The etch step (*Si)2(*SiH)Si(OH) + HF(g) → (*Si)2SiF(OH) + *SiH2 (HF breaking the Si-Si dimer bond) on Si(100) 2×1 with both atoms of every dimer bearing one H (surface unit cell of 1.18 nm²) was studied in r2SCAN+rVV10 (remark: not checked against measurements), where its adsorption energy before reaction (negative if bound) equals -0.54 eV and its reaction energy (from the separated reactants to the product) equals -1.59 eV.

Within rev-vdW-DF2//r2SCAN+rVV10, the reaction AsH3(g) + H* → AsH2* + H2(g) (exchange with a surface group; the two bonds swap partners) at a surface Ge atom on Ge(111) surface covered with adsorbed hydrogen (surface cell area 1.25 nm²) (remark: not checked against measurements) is found to have an adsorption energy before reaction (negative if bound) of -0.13 eV, a reaction energy (from the separated reactants to the separated products) of -0.57 eV, a reaction energy (from the separated reactants to the adsorbed products, before desorption) of -0.61 eV and a desorption energy of the gaseous product of 0.04 eV.